The scandium–fluorine complex (Sc_{Ga}–F_{i}) in GaN (gallium mononitride) (charge 0, spin 1/2, about Cs symmetry, nucleus: N with 4 Ga at 1.93 to 1.96 Å, 2.77 Å from the atom with the most spin) was studied in r2SCAN on HSE06 geometries (remark: this charge is never the stable one; in a test radical the isotropic part was over 25% off the all-electron value), where its isotropic ¹⁴N hyperfine coupling a equals 15.0 MHz and its axial ¹⁴N hyperfine coupling b (A∥ = a + 2b) equals 4.37 MHz. Within r2SCAN on HSE06 geometries, gold at the aluminum position (AuAl) in AlN (aluminium nitride) (charge 0, spin 1, about C1 symmetry, nucleus: N with 3 Al at 1.87 to 1.88 Å and 1 Au at 2.17 Å, 2.17 Å from the atom with the most spin) (remark: in a test radical the isotropic part was over 25% off the all-electron value) is found to have an isotropic ¹⁴N hyperfine coupling a of 16.4 MHz and an axial ¹⁴N hyperfine coupling b (A∥ = a + 2b) of 8.53 MHz. Within DD-PBE0 on HSE06 geometries, the germanium–phosphorus complex (GeSi–PSi) in β-trisilicon tetranitride (space group P63/m) (charge 0, spin 1/2, about C1 symmetry, nucleus: N with 2 Si at 1.66 to 1.69 Å and 1 Ge at 1.88 Å, 1.88 Å from the atom with the most spin) (remark: this charge is never the stable one) is found to have an isotropic ¹⁴N hyperfine coupling a of 77.7 MHz, an axial ¹⁴N hyperfine coupling b (A∥ = a + 2b) of 6.53 MHz, a quadrupole coupling eQVzz/h of ¹⁴N of -2.06 MHz and a net spin on the atom (in its Voronoi cell) of 0.148 electrons. Within HSE06 hybrid DFT, the carbon–silicon complex (CN–SiB) in BN (boron nitride) (space group F-43m) (charge +1, spin 1/2, about C3v symmetry, nucleus: N with 4 B at 1.56 Å, 4.24 Å from the atom with the most spin, mean of 3 alike) (remark: probably depends on the cell's size) is found to have an isotropic ¹⁴N hyperfine coupling a of 0.75 MHz, an axial ¹⁴N hyperfine coupling b (A∥ = a + 2b) of 1.02 MHz, a quadrupole coupling eQVzz/h of ¹⁴N of 0.18 MHz, a field-gradient asymmetry η of 0.06, a net spin on the atom (in its Voronoi cell) of 0.015 electrons and a net s spin on the atom (in its PAW sphere) of 0.001 electrons.